| Formula | Case | Method | Remark | Result |
|---|---|---|---|---|
| monoclinic hafnium oxide | Au_Hf center, charge -2, spin 1/2, about C1 symmetry, nucleus: O with 2 Hf at 1.99 to 2.06 Å and 1 Au at 2.08 Å, 2.08 Å from the atom with the most spin | r²SCAN on HSE06 geometries | in a test radical the isotropic part was over 25% off the all-electron value | ¹⁷O isotropic hyperfine coupling constant -76.4 MHz; axial component of the ¹⁷O hyperfine tensor, (A∥ − A_iso)/2 -18.9 MHz |
| alpha-quartz silica | C_O-Sn_Si pair, charge -1, spin 1/2, about C1 symmetry, nucleus: O with 2 Si at 1.60 to 1.64 Å, 2.81 Å from the atom with the most spin | DD-PBE0 on HSE06 geometries | - | ¹⁷O isotropic hyperfine coupling constant -9.71 MHz; axial component of the ¹⁷O hyperfine tensor, (A∥ − A_iso)/2 -5.15 MHz; ¹⁷O NQCC -5.14 MHz; atomic spin population (Voronoi partitioning) 0.030 electrons |
| corundum (alumina) | As_Al center, charge -3, spin 1/2, about C1 symmetry, nucleus: O with 3 Al at 1.77 to 1.91 Å and 1 As at 2.01 Å, 2.01 Å from the atom with the most spin | r²SCAN on HSE06 geometries | this charge is never the stable one; in a test radical the isotropic part was over 25% off the all-electron value | ¹⁷O isotropic hyperfine coupling constant -30.4 MHz; axial component of the ¹⁷O hyperfine tensor, (A∥ − A_iso)/2 -8.15 MHz |